DFT results

- Bi3TaO7 [P-1, No. 2], tungsten incorporated on the tantalum sublattice, Wyckoff site 1b, x = 0, y = 0, z = 0.5, growth conditions minimizing the defect formation energy: r2SCAN with HSE06 band edges (remark: further charges may be stable) ΔEf(q = +1) with the Fermi energy at the VBM -1.86 eV, ΔEf(q = 0) with the Fermi energy at the VBM 1.01 eV
- NaVO2F2 [P21, No. 4], fluorine interstitial, optimal growth conditions for forming the defect: r2SCAN with HSE06 band edges ΔEf(q = +3) with the Fermi energy at the VBM -0.97 eV, ΔEf(q = +2) with the Fermi energy at the VBM -1.59 eV
- C12H10Cl2CsN2O4 [P-1, No. 2], fluorine incorporated on the oxygen sublattice, chemical potentials from equilibrium with the compound's decomposition products, position 2i, (x, y, z) = (0.18, 0.35, 0.86): r2SCAN+rVV10 with HSE06 band edges (remark: further charges may be stable) ΔEf(q = +1) with the Fermi energy at the VBM -0.03 eV
- Zn2Sn2As3N [C2, No. 5], hydrogen interstitial defect, optimal growth conditions for forming the defect: r2SCAN with HSE06 band edges ΔEf(q = +1) with the Fermi energy at the VBM 0.18 eV
- RbNbO3 [P4mm, No. 99], fluorine incorporated on the oxygen sublattice, Wyckoff position 2c at (0.5, 0, 0.6), growth conditions giving the defect its lowest formation energy: r2SCAN with HSE06 band edges (remark: further charges may be stable) ΔEf(q = +1) with the Fermi energy at the VBM -1.95 eV, ΔEf(q = 0) with the Fermi energy at the VBM 1.10 eV
- TiSnO3 [P21/m], Nb on Ti's site, in the growth that favours it most: r2SCAN+rVV10 with HSE06 band edges ΔEf(q = +1) with the Fermi energy at the VBM -1.14 eV, ΔEf(q = 0) with the Fermi energy at the VBM 1.22 eV, ΔEf(q = -1) with the Fermi energy at the VBM 3.81 eV
- shcherbinaite (V2O5), chlorine incorporated on the oxygen sublattice, lattice site 4e (0.25, 0.1, 0.49), growth environment where the defect forms most readily: r2SCAN+rVV10 with HSE06 band edges (remark: further charges may be stable) ΔEf(q = +1) with the Fermi energy at the VBM -1.03 eV
- anatase (TiO2), bromine incorporated on the oxygen sublattice, optimal growth conditions for forming the defect: r2SCAN with HSE06 band edges (remark: further charges may be stable) ΔEf(q = +1) with the Fermi energy at the VBM -0.74 eV
- modified spinel Mg2SiO4, silicon-on-magnesium antisite, Wyckoff position 8g (0.25, 0.63, 0.25), chemical potential limit giving the lowest defect formation energy: r2SCAN with HSE06 band edges (remark: further charges may be stable) ΔEf(q = +2) with the Fermi energy at the VBM -5.50 eV, ΔEf(q = +1) with the Fermi energy at the VBM -0.63 eV, ΔEf(q = 0) with the Fermi energy at the VBM 4.04 eV
- Li4SrP2 [R-3m], Sr vacancy, in the growth that favours it most: r2SCAN with HSE06 band edges (remark: further charges may be stable) ΔEf(q = +3) with the Fermi energy at the VBM 2.78 eV
- Pb2ZrTiO6 [R3m, No. 160], cobalt incorporated on the titanium sublattice, optimal growth conditions for forming the defect: r2SCAN with HSE06 band edges (remark: further charges may be stable) ΔEf(q = +3) with the Fermi energy at the VBM 0.41 eV
- HfAs8O18 [C2/c, No. 15], sulfur incorporated on the oxygen sublattice, Wyckoff position 8f (0.2, 0.44, 0.56), at the chemical potential limit most favorable to the defect: r2SCAN with HSE06 band edges (remark: further charges may be stable) ΔEf(q = +3) with the Fermi energy at the VBM 0.48 eV
- In2AlSb3 [I-4m2, No. 119], manganese incorporated on the indium sublattice, optimal growth conditions for forming the defect: r2SCAN+rVV10 with HSE06 band edges ΔEf(q = 0) with the Fermi energy at the VBM 0.98 eV, ΔEf(q = -1) with the Fermi energy at the VBM 1.10 eV
- Lu5GaS9 [P-1, No. 2], manganese incorporated on the gallium sublattice, optimal growth conditions for forming the defect: r2SCAN with HSE06 band edges ΔEf(q = +2) with the Fermi energy at the VBM 0.49 eV, ΔEf(q = +1) with the Fermi energy at the VBM 0.47 eV, ΔEf(q = 0) with the Fermi energy at the VBM 0.95 eV
- tetragonal rutile SnO2, hafnium incorporated on the tin sublattice, optimal growth conditions for forming the defect: r2SCAN with HSE06 band edges ΔEf(q = 0) with the Fermi energy at the VBM 0.33 eV
- chalcopyrite CuAlTe2, vanadium incorporated on the copper sublattice, optimal growth conditions for forming the defect: r2SCAN+rVV10 with HSE06 band edges ΔEf(q = -2) with the Fermi energy at the VBM 6.83 eV
- PrInO3 perovskite, nitrogen incorporated on the oxygen sublattice, 8d site (0.2, 0.56, 0.69), growth conditions most favorable to the defect: r2SCAN with HSE06 band edges ΔEf(q = +2) with the Fermi energy at the VBM 0.35 eV
- ferroelectric LiTaO3 [R3c], W on Ta's site, in the growth that favours it most: r2SCAN with HSE06 band edges ΔEf(q = +1) with the Fermi energy at the VBM -3.63 eV, ΔEf(q = 0) with the Fermi energy at the VBM 0.67 eV, ΔEf(q = -1) with the Fermi energy at the VBM 5.19 eV, ΔEf(q = -2) with the Fermi energy at the VBM 9.95 eV
- TiGe2O6 [C2/c, No. 15], niobium incorporated on the titanium sublattice, optimal growth conditions for forming the defect: r2SCAN with HSE06 band edges (remark: further charges may be stable) ΔEf(q = +1) with the Fermi energy at the VBM -3.46 eV, ΔEf(q = 0) with the Fermi energy at the VBM 1.01 eV, ΔEf(q = -1) with the Fermi energy at the VBM 7.07 eV
- BaSrCu2Se2F2 [P4mm, No. 99], bromine incorporated on the selenium sublattice, 1a site (0, 0, 0.5), most favorable growth conditions for the defect: r2SCAN with HSE06 band edges ΔEf(q = 0) with the Fermi energy at the VBM 3.00 eV
- ferroelectric orthorhombic ZrO2, carbon incorporated on the zirconium sublattice, optimal growth conditions for forming the defect: r2SCAN with HSE06 band edges (remark: further charges may be stable) ΔEf(q = -2) with the Fermi energy at the VBM 10.21 eV
- SrV2O6 [C2/m, No. 12], molybdenum incorporated on the vanadium sublattice, optimal growth conditions for forming the defect: r2SCAN with HSE06 band edges (remark: The perfect crystal gains by a distortion that a defect or a carrier set off in another calculation, so it is probably unstable at 0 K, and these numbers are for the undistorted form) ΔEf(q = +1) with the Fermi energy at the VBM -2.54 eV, ΔEf(q = 0) with the Fermi energy at the VBM 0.69 eV
- TiSn2O4 [P42/mbc], interstitial H, in the growth that favours it most: r2SCAN with HSE06 band edges ΔEf(q = +1) with the Fermi energy at the VBM -0.02 eV
- CaMgGe2O6 [C2/c], Ca on Mg's site, in the growth that favours it most: r2SCAN with HSE06 band edges ΔEf(q = 0) with the Fermi energy at the VBM 0.41 eV